Simulation summary

compound  case  functional  remark  result
zincite (zinc oxide)  V_Zn-H_i pair, spin-polarized, total moment 1 μB at charge state 0 and 0 μB at charge state -1  HISS  such values missed their lab check  vertical emission energy for recombination of a conduction band electron with the defect in charge state 0 1.18 eV; E_opt (vertical), electron photoionization to the conduction band from charge -1 3.21 eV; vertical photoluminescence energy for hole capture at charge -1 0.25 eV; vertical photoionization energy for hole emission from charge state 0 2.28 eV
ZnO in the NaCl (B1) structure with 4.17% gallium on the metal sites and compensating metal vacancies on 2.08% of them  σ = 0, single SQS configuration, Zn45Ga2O48  r²SCAN+rVV10  this method missed its lab check  total energy difference with respect to the wurtzite phase 125.1 meV per formula unit
bond cleavage in adsorbed HN(CH3)2 yielding N(CH3)2* + H* on the Mo/Si termination of tetragonal MoSi2(110)  -  r²SCAN+rVV10//rev-vdW-DF2  not checked against measurements  surface reaction energy ΔE, each adsorbate in its own cell 0.44 eV
monoclinic zirconia  Nb_Zr-F_i pair, charge -2, spin 1, about C1 symmetry, nucleus: Zr with 7 O at 2.03 to 2.30 Å, 3.39 Å from the atom with the most spin  r²SCAN on HSE06 geometries  hardly checked against measurements for such a metal; the isotropic part is numerically unsure by about 3 MHz; the isotropic part lacks core polarization; in a test radical the isotropic part was over 25% off the all-electron value  isotropic ⁹¹Zr HFCC -2.69 MHz
silicon-I  Pt_Si-S_Si pair, charge +1, spin 1/2, about C1 symmetry, nucleus: Pt with 3 Si at 2.33 to 2.35 Å and 1 S at 2.45 Å, part of the defect and with the most spin  HSE06  transition-metal guests' couplings missed their lab check; the orbital term is left out, and may be large  anisotropic ¹⁹⁵Pt hyperfine coupling constant b (A∥ = a + 2b) 295 MHz
amorphous HfO2 with 6.7 F per nm²  surface Hf atom (bonded to 5 O and F, and to Cl of the adsorbate; 3.4 Å below the adsorbate-free surface's top heavy atom) beside reacted Si2Cl6 (split into Cl5FSi2 (with F from the slab, on Hf) and Cl (on Hf)), coverage 0.84 per nm²  r²SCAN ΔSCF on r²SCAN+rVV10 geometries  its lab check passed, but had no case like this; one small patch, and a learned potential made the glass; the surface is metastable, as it has a lower form; its calibration, in a metal, may not carry over; other products may be lower; less sure for a transition metal in a compound  Hf 4f7/2 BE (vs. E_vac of the adsorbate-free surface, one-point calibration to experiment) 22.58 eV
2% biaxially compressed free-standing ML 2H-MoS2 containing one W_Mo defect  -  r²SCAN+rVV10  not checked against measurements  formation energy of the neutral defect, referenced to bcc W and bcc Mo 0.21 eV
zircon (ZrSiO4)  Al_Si-F_O pair, charge -1, spin 1/2, about Cs symmetry, nucleus: O with 1 Si at 1.61 Å and 2 Zr at 2.16 to 2.19 Å, 2.16 Å from the atom with the most spin  r²SCAN on HSE06 geometries  -  ∫(ρ↑ − ρ↓) dV over the atom's Voronoi cell 0.037 electrons
antipolar orthorhombic (Pbca) HfO2 with Y on 6.25% of the cation sites and compensating vacancies on 1.56% of the O sites  clamped to the polar phase's (001) plane at -2% biaxial strain, in its own lowest orientation, one quasi-random Hf30Y2O63 cell  r2SCAN  not checked against measurements  total energy relative to the ferroelectric orthorhombic (Pca2_1) film -38.6 meV per formula unit
quartz-type germanium dioxide  Cr_i migration, path: the lowest for long-range travel along one line, charge +3  r2SCAN  a rival form or path lies close; the supercell may bias an open shell's anisotropy; not checked against measurements  lowest principal component of the activation elastic dipole tensor, transition state minus the orientation average of the ground state (positive if the crystal expands) -1.0 eV; intermediate principal value of the saddle-point elastic dipole tensor relative to the orientation-averaged ground state (positive = expansive) 0.9 eV; largest principal value of the saddle-point elastic dipole tensor relative to the orientationally averaged ground-state dipole tensor (positive for lattice expansion) 2.5 eV
Cl adatom on Zr(0001)  -  r²SCAN+rVV10  not checked against measurements; the slab's magnetism may be an artefact  adatom binding energy relative to the free atom (negative = bound) -5.340 eV
a Si dangling bond (backed by two C and one N) with B in place of the Si near the interface of nitrided SiO2 on 4H-SiC(11-20)  0.7 Å into the 4H-SiC from interface 1  HSE06  one site in one model  net magnetic moment (spin only) in charge state -2 0.00 μB; shortest bond distance from the B atom, to a neighbouring N, charge state -2 1.587 Å; intrinsic atomic orbital (IAO) partial charge of B in charge state -2 -0.15 e